DFT results

optB88-vdW run on ScTi2InC (P4/mmm) finished: theoretical electronic band gap = 0.00 eV
PET-OMat-S (machine-learned potential) run on VHfSi2O7 (C2), at 4.5 GPa finished: V/N = 11.7 Å^3/atom
TASK run on Hg3PbMg2Se3Te3 (Cm) finished: orientationally averaged effective hole mass (harmonic average) = 0.286 m_0
LDA run on Rh6Ti2B (Fm-3m) finished: V/N = 12.9 Å^3/atom